The (102) surface of Sm2RhGe3 (space group Fmmm) was studied in r2SCAN meta-GGA, where its WF equals 3.80 eV.

Within r2SCAN meta-GGA, the (001) surface of Hf4ZrC5 (space group I4/m) is found to have a WF of 4.12 eV.

Within r2SCAN meta-GGA, FeCo6Ga3 (001) (space group #11) is found to have a WF of 4.55 eV.

Within r2SCAN meta-GGA, Ti2GaN MAX phase (10-10) is found to have a WF of 3.88 eV.

The (001) surface of YPdCd2 (space group Cmcm) was studied in r2SCAN meta-GGA, where its WF equals 3.80 eV.

Nb5Ru (111) (space group #65) was studied in r2SCAN meta-GGA, where its WF equals 3.98 eV.

Within r2SCAN meta-GGA, Cu5Au6 (001) (space group #71) is found to have a WF of 4.89 eV.

Within r2SCAN meta-GGA, GdNiGa2 (021) (space group #63) is found to have a WF of 3.49 eV.

Y3Si2 (110) (space group #127) was studied in r2SCAN meta-GGA, where its WF equals 2.78 eV.

Nb3Tc (210) (space group #123) was studied in r2SCAN meta-GGA, where its WF equals 3.87 eV.

Within r2SCAN meta-GGA, Y3In5 (110) (space group #63) is found to have a WF of 3.97 eV.

antifluorite Rh2P (110) was studied in r2SCAN meta-GGA, where its WF equals 4.80 eV.

Within r2SCAN meta-GGA, Zr4PdGa (211) (space group #124) is found to have a WF of 3.99 eV.

Within r2SCAN meta-GGA, SrCa3Pt (103) (space group #57) is found to have a WF of 2.79 eV.

The (111) surface of TiNi2Rh (space group P4/mmm) was studied in r2SCAN meta-GGA, where its WF equals 4.85 eV.

ordered Hf0.25Zr0.75N (10-12) (space group #164) was studied in r2SCAN meta-GGA, where its WF equals 3.56 eV.

Pd3Au13 (001) (space group #12) was studied in r2SCAN meta-GGA, where its WF equals 5.02 eV.

Within r2SCAN meta-GGA, HfRuB2 (111) (space group #62) is found to have a WF of 3.96 eV.

BaIrSi (001) (space group #129) was studied in r2SCAN+rVV10, where its WF equals 2.68 eV.

Within r2SCAN meta-GGA, RhIr2 (015) (space group #71) is found to have a WF of 5.12 eV.

Within r2SCAN+rVV10, the (210) surface of Zr3Ge (space group P42/n) is found to have a WF of 3.48 eV.

CaAu5 (100) (space group #216) was studied in r2SCAN meta-GGA, where its WF equals 4.72 eV.

CaCu5-type SrCu5 (11-21) (space group #191) was studied in r2SCAN meta-GGA, where its WF equals 3.30 eV.

Al31Bi (110) (space group #221) was studied in r2SCAN meta-GGA, where its WF equals 4.21 eV.